{"formula": "amorphous InGaZnO4 with an OH coverage of 6.9 nm⁻²", "case": "etch step *In + *OH + HBr(g) → *In-Br + H2O(g) (HBr turning OH into H2O, with its Br going to In), surface area of 1.16 nm² per cell", "xc": "RPBE//r2SCAN+rVV10", "remark": "not checked against measurements; no saddle was found; one patch of a glass that a learned potential made; the barrier from the intact adsorbed state is unknown; the surface is metastable, as it has a lower form", "overall barrier (largest rise from any state to a later one, desorption included) [eV]": 0.09}
{"formula": "(0001) face of beta-Si3N4 bearing 6.0 NH2 and 6.0 NH species per square nanometre", "case": "C atom (bonded to 3 H and C; one of 4 alike) of intact adsorbed Hf(OEt)4, θ = 0.67 nm⁻²", "xc": "r2SCAN ΔSCF on r2SCAN+rVV10 geometries", "remark": "not checked against measurements", "core-level C 1s binding-energy shift (relative to C bonded to 3 H and C in gaseous Hf(OEt)4) [eV]": -1.16, "initial-state part of the C 1s shift (relative to C bonded to 3 H and C in gaseous Hf(OEt)4) [eV]": -0.33, "final-state (screening) part of the C 1s shift (relative to C bonded to 3 H and C in gaseous Hf(OEt)4) [eV]": -0.83}
{"formula": "hcp Ru", "sg": "P63/mmc", "xc": "r2SCAN with spin–orbit coupling + Boltzmann transport", "phonon-limited resistivity at 373 K (along a) [μΩ cm]": 9.40, "phonon-limited resistivity at 373 K (along c) [μΩ cm]": 7.18, "phonon-limited resistivity at 373 K (averaged over directions) [μΩ cm]": 8.52}
{"formula": "amorphous SiO2 with 4.1 OH per nm²", "case": "band of the bend of OH bonded to Si (one mode per cell) at the reacting site after the step O-H* + SiPh(OMe)3 → O-SiPh(OMe)2* + MeOH, 1.5 nm² cell", "xc": "DFT (PBEsol)", "remark": "not checked against measurements; one small patch, and a learned potential made the glass; the product may have lower forms", "infrared intensity (per cell, field normal to the surface) [km/mol]": 32}
{"formula": "amorphous HfO2 with 6.7 OH/nm²", "case": "reaction APTES → Si(OEt)2(C3H8N)* + OEt* (with further changes of bonds; APTES = (3-aminopropyl)triethoxysilane), A = 1.19 nm² per cell", "xc": "optB88-vdW//r2SCAN+rVV10", "remark": "not checked against measurements; one patch of a glass that a learned potential made; other bonds change too", "reaction energy (from the separated reactants to the adsorbed products) [eV]": -2.57}
{"formula": "reaction CH3OH* + Cl* → CH3O* + HCl* on the Ir(111) surface", "xc": "r2SCAN+rVV10//rev-vdW-DF2", "remark": "not checked against measurements", "reaction energy (each species adsorbed separately) [eV]": 1.45}
{"formula": "reaction MoH(EtCp)2* → MoH(EtCp)* + (EtCp)* on Mo(110)", "xc": "rev-vdW-DF2", "remark": "this method missed its lab check", "activation barrier from the adsorbed reactant [eV]": 0.28}
{"formula": "gaseous InHCl", "case": "name: chlorohydridoindium", "xc": "ωB97X-D3(BJ)", "In-H distance [Å]": 1.758, "In-Cl distance [Å]": 2.350, "Cl-In-H angle [degrees]": 115}